According to r²SCAN+U, Sr₄Mn₃O₁₀ (Cmce, No. 64) has a first-neighbor distance r(Mn–O) of 1.79 Å and a first-neighbor distance r(Sr–O) of 2.41 Å.
According to r2SCAN, the (100) surface of Sc7Ga3N2 (Cmmm) (ending in Sc7Ga3N2 over Sc7Ga3N2) has a work function of 3.21 eV.
According to HSE06, Ca on Hf's site next to Si on Hf's site in monoclinic HfO2 (P21/c) (remark: some electrons of Ca_Hf–Si_Hf(-4) may be the host's own; Ca_Hf–Si_Hf(-4) may not be converged; shallow levels aren't counted) has a lower limit of the stable charge-state range of -4 e.
At the r2SCAN level, a V_C (q = 0) center in ZrAl₈C₇ (R3̄m, No. 166) (6c position, (x, y, z) = (0, 0, 0.22), carbon-rich environment) shows a defect formation energy without geometry optimisation of 2.52 eV and a net magnetic moment change Δμ of 0.0 Bohr magnetons.
According to r²SCAN with HSE06 band edges, a Cl_O center in bismuth scandate (R3c, No. 161) (remark: further charges may be stable) has a transition level ε(+/−) measured from the VBM of 3.45 eV and a transition level ε(+/−) measured down from the CBM of 0.84 eV.
At the r2SCAN level, the (100) facet of CuIr₂O₆ (P4₂/mnm, No. 136) (top layer 3 O, then CuIr₂) shows an isotropic surface stress f (tensile positive) of 1.8 N/m.
At the r²SCAN+rVV10 level, the (101̄1) facet of Sn₃As₂Se₆ (P3̄, No. 147) (top layer Se, then SnAs) shows an isotropic surface stress f (tensile positive) of -0.1 N/m.
According to r2SCAN, the (010) facet of TiSi2-type RuAl₂ (top layer Al, then Ru, from the bulk band edges) has an IP of 4.39 eV.
At the r²SCAN+rVV10 level, hole self-trapping in anti-La2O3-type Mg₃Sb₂ (remark: no self-trapped carrier was found) shows a self-trapping energy of 0.00 eV.
Measurements on Zn2SnO4 (Fd-3m) find an ionisation energy of 7.94 eV. At the HSE06 level, the (110) facet of inverse spinel zinc orthostannate (Imma, No. 74) (top layer half a layer of Zn, then ZnSnO₄, from the bulk band edges) shows an IP of 6.97 eV.
According to r2SCAN, the (101) facet of sodium dichromate (P1̄, No. 2) (top layer O, then NaO₂) has a theoretical surface band gap of 2.72 eV.
According to HSE06, the (010) facet of barium uranate (Pbcm, No. 57) (top layer half a layer of O, then Ba, from the bulk band edges) has an E_vac − E_CBM of 1.75 eV.
According to r2SCAN, the (113) surface of La2CuGe6 (Amm2) (ending in CuGe3 over 2 La and, on the other side, ending in 3 Ge over 2 La) has an averaged surface energy E_surf of 0.77 J m-2 and an azimuthally averaged mean surface stress (tensile > 0) of 0.4 N/m.
At the r2SCAN level, the (112) facet of ThZn₄ (I4/mmm, No. 139) (top layer Zn, then ThZn₂) shows a Zn surface-atom displacement along the outward normal, referenced to the slab center of -0.22 Å.
At the HSE06 level, the Fe_Ga–Cd_Ga center in wurtzite gallium nitride (P6₃mc, No. 186) shows an E_bind for Cd_Ga (q = +1) + Fe_Ga (q = 0) → (Cd_Ga-Fe_Ga) (q = +1) (isolated defects minus complex) of 0.38 eV, an E_bind for Cd_Ga (q = 0) + Fe_Ga (q = 0) → (Cd_Ga-Fe_Ga) (q = 0) (isolated defects minus complex) of 0.35 eV and an E_bind for Cd_Ga (q = -1) + Fe_Ga (q = 0) → (Cd_Ga-Fe_Ga) (q = -1) (isolated defects minus complex) of 0.07 eV.
At the r²SCAN with HSE06 band edges level, a Be_Li center in LiBeN (P2₁/c, No. 14) (Δμ at the growth limit of lowest defect ΔH_f) (remark: further charges may be stable) shows an energy of formation for net charge +1 with the electron chemical potential at the VBM of -1.76 eV and an energy of formation for net charge -1 with the electron chemical potential at the VBM of 6.16 eV.